DFT results

Crystal  Space group  System  measured  Functional  Result
ordered SnS₀.₆Se₀.₄  C2/m, no. 12  -  -  DFT-PBEsol  average volume per atom 24.7 Å^3/atom
ordered Sc₀.₅In₀.₅N  P4/nmm, no. 129  -  -  DFT-r2SCAN  harmonic average of the effective mass of holes over crystal directions 0.506 m_0
SbAsSe₃  C2/m, no. 12  -  -  r2SCAN+D3(BJ)  highest Γ-point phonon frequency of the simulation cell 237.1 cm-1
O1-NiO₂  -  under +3% shear between [112̄0] and [0001]  -  DFT-r2SCAN  calculated direct band gap 1.450 eV
BeCaSnSiP₄  I4̄, no. 82  -  -  DFT-r2SCAN  density ρ 2.986 g/cm³; ⟨d_NN⟩ 2.363 Å; lattice constant a 5.545 Å; cell length c 11.57 Å; ⟨d⟩ from the Ca site to its 4 NNs 2.695 Å
HfMoTi2S8  P3m1  -  -  rVV10  elastic constant C33 51.17 GPa; elastic constant C44 14.35 GPa; ν_H 0.223
ordered Mg₀.₅Zn₀.₅O  I4₁/amd, no. 141  biaxial ε_∥ = -0.75%, (001) plane  -  DFT-r2SCAN  ε_zz (z normal to the (001) plane) 0.744 %
SrPb5Te6  C2/m  -  -  DFT-PBEsol  average volume per atom 34.0 Å^3/atom
SiC  Pnnm, no. 58  -  SiC (hexagonal, P63mc): Vickers hardness 2500 kgf/mm² (load 50-1000 g); SiC (phase not stated): shear modulus 170 GPa (polycrystal, 298 K), longitudinal speed of sound 12000 m/s (ceramic, sintered, typical value); SiC (α, P63mc): Young's modulus 390 GPa (ceramic, sintered), Poisson's ratio 0.19 (ceramic)  DFT-r2SCAN  Voigt–Reuss–Hill shear modulus 174.5 GPa; Young's modulus E in the Hill approximation 409.9 GPa; ν_H 0.175; Vickers hardness H_V from an empirical formula 26.35 GPa; longitudinal acoustic velocity (polycrystalline average) 12.01 km/s
Cs₂Ni₄Se₃S  Amm2, no. 38  -  -  DFT-PBEsol  average volume per atom 21.1 Å^3/atom
CaTlSeI  R3m, no. 160  -  -  DFT (LDA)  ε_s 11.4
PtNi₂Co₃  P4/mmm, no. 123  -  -  DFT-r2SCAN  net spin moment 1.26 μB/atom